Calculated properties

formula & symmetry & system & functional & remark & E$_f$ [eV per atom] & experiment \\
\hline
HfZr2MoB8 & Pmmm & - & PET-OMat-S (machine-learned potential) & - & -0.8 & - \\
ZrSn2GeO8 & I-4 & - & PBE & - & -2.0 & - \\
V6FeNi & Pm-3 & - & LDA & - & -0.2 & - \\
Li4TaCo3O8 & R-3m & - & vdW-DF2 & - & -2.1 & - \\
ordered In$_{0.5}$Ga$_{0.5}$P$_{0.5}$Sb$_{0.5}$ & Pm, monoclinic & - & PBE & doubtful: it includes the strain energy of another functional's geometry & -0.2 & - \\
NiSnS$_2$ & P$\bar{3}$m1, trigonal & - & RPBE & doubtful: it includes the strain energy of another functional's geometry & -0.1 & - \\
TlCdVF7 & Cmcm & - & PBE+U & - & -2.7 & - \\
LaScGa2O6 & P4/mmm & - & SevenNet-0 (machine-learned potential) & - & -2.4 & - \\
ordered In$_{0.5}$Ga$_{0.5}$As$_{0.5}$Sb$_{0.5}$ & I$\bar{4}$m2, tetragonal & - & PBE+D3 & doubtful: it includes the strain energy of another functional's geometry & -0.2 & - \\
Hf$_2$Si$_4$C$_3$Ge$_3$ & P3m1, trigonal & - & rev-vdW-DF2 & - & 0.2 & - \\
10H-ZnS & - & - & LDA & doubtful: it includes the strain energy of another functional's geometry & -0.9 & ZnS (sphalerite, F-43m): formation enthalpy = -202.9 kJ/mol, or -1.051 eV/atom (298 K) \\
ordered WS$_{1.25}$Se$_{0.75}$ & Pm, monoclinic & Pm ordering, 55% unlike pairs & LDA & doubtful: it includes the strain energy of another functional's geometry & -0.9 & - \\